First-principles data

The reaction N-H* + Hf(NMe2)4 → N-Hf(NMe2)3* + HNMe2 (Hf(NMe2)4 = tetrakis(dimethylamido)hafnium) at a full inhibitor layer of acetylacetone (enol) (bound by Hacac + NH2* → C5H7O2* + NH3; 3.4 per nm²), less one molecule per cell, on amorphous Si3N4 film surface with NH2 and NH site densities of 4.3 and 4.3 nm⁻², respectively (1.16 nm² surface unit cell, gas-phase pressure of 10 Pa) was studied in transition-state theory on optB88-vdW//r2SCAN+rVV10 (remark: not checked against measurements; its edge-sharing tetrahedra may be unusually reactive; one patch of a glass that a learned potential made; the slab has a lower form; with estimated vibrations), where its Arrhenius activation energy of the reaction from the adsorbed state (250 °C) equals 2.19 eV, its log10 of the rate constant of the reaction from the adsorbed state in s⁻¹ (250 °C) equals -8.0, its log10 of the reverse rate constant in s⁻¹ (250 °C) equals 9.6 and its log10 of the reaction probability per collision (250 °C) equals -20.4.

Within transition-state theory on HSE06-D3(BJ)//r2SCAN+rVV10, the reaction O-H* + Si3H8 → O-SiH(SiH3)2* + H2 on amorphous SiO2 with 4.1 OH/nm² (1.45 nm² surface unit cell, gas-phase pressure of 10 Pa) (remark: r2SCAN+rVV10 missed its lab check on sticking probabilities; one patch of a glass that a learned potential made; the slab has a lower form) is found to have a Arrhenius activation energy of the reaction from the adsorbed state (250 °C) of 1.58 eV, a log10 of the rate constant of the reaction from the adsorbed state in s⁻¹ (250 °C) of -3.5, a log10 of the reverse rate constant in s⁻¹ (250 °C) of -9.6 and a log10 of the reaction probability per collision (250 °C) of -13.6.

The reaction O-H* + HfCl4 → O-HfCl3* + HCl at a full inhibitor layer of bis(dimethylamino)dimethylsilane (bound by SiMe2(NMe2)2 + H* → SiC4H12N* + C2H7N; 1.7 per nm²) on amorphous HfO2 with 6.7 OH/nm² (1.19 nm² surface unit cell, gas-phase pressure of 10 Pa) was studied in transition-state theory on optB88-vdW//r2SCAN+rVV10 (remark: not checked against measurements; one patch of a glass that a learned potential made; with estimated vibrations), where its Arrhenius activation energy of the reaction from the adsorbed state (250 °C) equals 1.51 eV, its log10 of the rate constant of the reaction from the adsorbed state in s⁻¹ (250 °C) equals -1.4 and its log10 of the reaction probability per collision (250 °C) equals -0.1.

The reaction O-H* + Si(nPr)Cl3 → O-Si(nPr)Cl2* + HCl (Si(nPr)Cl3 = trichloro(propyl)silane) on amorphous Al2O3 with 7.2 OH/nm² (1.11 nm² surface unit cell, gas-phase pressure of 10 Pa) was studied in transition-state theory on HSE06-D3(BJ)//r2SCAN+rVV10 (remark: r2SCAN+rVV10 missed its lab check on sticking probabilities; includes a surface proton's move; one patch of a glass that a learned potential made; other bonds change too; the slab has a lower form), where its Arrhenius activation energy of the reaction from the adsorbed state (250 °C) equals 0.11 eV and its log10 of the rate constant of the reaction from the adsorbed state in s⁻¹ (250 °C) equals 11.4.

Within transition-state theory on r2SCAN+rVV10, the reaction BuSH → SBu* + H* (by S-H scission; BuSH = butanethiol) on bare Mo(110) (1.12 nm² cell, gas at 10 Pa) (remark: this method missed its lab check on sticking probabilities) is found to have a Arrhenius activation energy of the reaction from the adsorbed state (250 °C) of 0.12 eV, a log10 of the prefactor of the reaction from the adsorbed state in s⁻¹ (250 °C) of 12.3, a log10 of the rate constant of the reaction from the adsorbed state in s⁻¹ (250 °C) of 11.1, a log10 of the reverse rate constant in s⁻¹ (250 °C) of -5.9 and a log10 of the reaction probability per collision (250 °C) of 0.0.

Within transition-state theory on rev-vdW-DF2//r2SCAN+rVV10, the reaction Hf(OtBu)4 → C16H35HfO4* + H* (by C-H scission; Hf(OtBu)4 = tetrakis(tert-butoxo)hafnium) at a full inhibitor layer of acetic acid (bound by AcOH → C2H3O2* + ½ H2; 7.4 per nm²) on W (110), bare (1.48 nm² surface unit cell, gas-phase pressure of 10 Pa) (remark: not checked against measurements; from a constrained structure, not a true saddle; the inhibitors move aside, over an unknown barrier; with estimated vibrations) is found to have a Arrhenius activation energy of the reaction from the adsorbed state (250 °C) of 5.36 eV, a log10 of the rate constant of the reaction from the adsorbed state in s⁻¹ (250 °C) of -41.9 and a log10 of the reaction probability per collision (250 °C) of -57.8.

Within transition-state theory on optB88-vdW//r2SCAN+rVV10, the reaction O-H* + Ru(EtCp)2 → O-Ru(EtCp)* + EtCpH (Ru(EtCp)2 = bis(ethylcyclopentadienyl)ruthenium) on amorphous InGaZnO4 with 6.9 OH/nm² (1.16 nm² surface unit cell, gas-phase pressure of 10 Pa) (remark: r2SCAN+rVV10 missed its lab check on sticking probabilities; crowded by its periodic images; one patch of a glass that a learned potential made; the slab has a lower form) is found to have a Arrhenius activation energy of the reaction from the adsorbed state (250 °C) of 1.67 eV and a log10 of the rate constant of the reaction from the adsorbed state in s⁻¹ (250 °C) of -3.8.

The reaction Ru(cymene)(chd) → C16H21Ru* + H* (by C-H scission; Ru(cymene)(chd) = (1,3-cyclohexadiene)(p-cymene)ruthenium) at a full inhibitor layer of (dimethylamino)trimethylsilane (bound by SiMe3(NMe2) → SiC5H14N* + ½ H2; 1.9 per nm²) on bare Ru(0001) (1.57 nm² cell, gas at 10 Pa) was studied in transition-state theory on rev-vdW-DF2//r2SCAN+rVV10 (remark: not checked against measurements; the inhibitors move aside, over an unknown barrier; with estimated vibrations), where its Arrhenius activation energy of the reaction from the adsorbed state (250 °C) equals 1.37 eV, its log10 of the rate constant of the reaction from the adsorbed state in s⁻¹ (250 °C) equals -0.9, its log10 of the reverse rate constant in s⁻¹ (250 °C) equals 11.9 and its log10 of the reaction probability per collision (250 °C) equals -16.0.

Within transition-state theory on r2SCAN+rVV10, the reaction Mo(PhEt)2 → C16H19Mo* + H* (by C-H scission, on the surface's metal atoms; Mo(PhEt)2 = bis(ethylbenzene)molybdenum) at a full inhibitor layer of butylphosphonic acid (bound by BuPO3H2 → PC4H10O3* + ½ H2; 5.6 per nm²), less one molecule per cell, on clean (100) surface of TiN (1.78 nm² surface unit cell, gas-phase pressure of 10 Pa) (remark: not checked against measurements; from a constrained structure, not a true saddle; its electronic state is in doubt; with estimated vibrations) is found to have a Arrhenius activation energy of the reaction from the adsorbed state (250 °C) of 3.11 eV, a log10 of the prefactor of the reaction from the adsorbed state in s⁻¹ (250 °C) of 12.8 and a log10 of the rate constant of the reaction from the adsorbed state in s⁻¹ (250 °C) of -17.2.

The reaction [C6H5N]H* + HfCl4 → [C6H5N]HfCl3* + HCl at a full inhibitor layer of aniline (bound by aniline + OH* → C6H6N* + H2O; 3.9 per nm²) on amorphous Ta2O5 with 4.7 OH/nm² (1.27 nm² surface unit cell, gas-phase pressure of 10 Pa) was studied in transition-state theory on optB88-vdW//r2SCAN+rVV10 (remark: not checked against measurements; one patch of a glass that a learned potential made; the slab has a lower form; with estimated vibrations), where its Arrhenius activation energy of the reaction from the adsorbed state (250 °C) equals 1.96 eV, its log10 of the rate constant of the reaction from the adsorbed state in s⁻¹ (250 °C) equals -5.8, its log10 of the reverse rate constant in s⁻¹ (250 °C) equals 10.2 and its log10 of the reaction probability per collision (250 °C) equals -16.5.

The reaction HfCp(NMe2)3 → C11H22HfN3* + H* (by C-H scission; HfCp(NMe2)3 = (cyclopentadienyl)tris(dimethylamido)hafnium) at a full inhibitor layer of butylamine (bound by BuNH2 → C4H10N* + ½ H2; 6.1 per nm²), less one molecule per cell, on bare Cu(111) (1.48 nm² cell, gas at 10 Pa) was studied in transition-state theory on r2SCAN+rVV10 (remark: not checked against measurements; a higher saddle may lie on the way; a surface atom is drawn up, over an unknown barrier; an unconfirmed saddle; with estimated vibrations), where its Arrhenius activation energy of the reaction from the adsorbed state (250 °C) equals 2.43 eV, its log10 of the prefactor of the reaction from the adsorbed state in s⁻¹ (250 °C) equals 12.7, its log10 of the rate constant of the reaction from the adsorbed state in s⁻¹ (250 °C) equals -10.7 and its log10 of the reaction probability per collision (250 °C) equals -25.4.